Ca₂MgPt₄Sb₃ (P4̄m2, no. 115) by r²SCAN -> calculated bandgap 0.00 eV
TlPdNpS₃ (P2₁/m, no. 11) by HSE06 -> calculated bandgap 0.00 eV